Simulation summary

## monoclinic hafnium dioxide [P21/c], lutetium–carbon defect pair (Lu_Hf–C_O), charge +2, spin 1/2, on the O site with 3 Hf at a mean 2.08 Å, about C1 symmetry, nucleus: Hf with 7 O at 2.08 to 2.20 Å, 2.91 Å from the atom with the most spin
HSE06 results
net spin on the atom (in its Voronoi cell): 0.010 electrons
net s spin on the atom (in its PAW sphere): 0.001 electrons
net p spin on the atom (in its PAW sphere): 0.001 electrons
net d spin on the atom (in its PAW sphere): 0.008 electrons

## 4H-SiC [P63mc], S on C's site, 4H polytype, charge +1, spin 1/2, on the hexagonal site of C, about Cs symmetry, nucleus: Si with 4 C at 1.88 to 1.90 Å, 2.72 Å from the atom with the most spin
HSE06 results
net spin on the atom (in its Voronoi cell): 0.059 electrons
net p spin on the atom (in its PAW sphere): 0.004 electrons
net d spin on the atom (in its PAW sphere): 0.013 electrons